Calculated properties

| compound | case | method | remark | ¹¹⁵In nuclear quadrupole coupling constant (C_Q) [MHz] |
|---|---|---|---|---|
| amorphous InGaZnO4 | In atom (bonded to 5 O; 3.46 Å from the defect) at an O vacancy holding one H (charge -1; as H on metal; the missing O was bonded to 1 In, 1 Ga and 1 Zn; nearest metals In at 1.6 Å, Ga at 1.7 Å, Zn at 2.5 Å, Zn at 2.7 Å and Ga at 3.7 Å) | HSE06 on r2SCAN geometries | such values missed their lab check, which had only other elements; a learned potential made the glass; metals trap two of the electrons, and in HSE06 such forms are almost never as stable as charge +1 | 203 |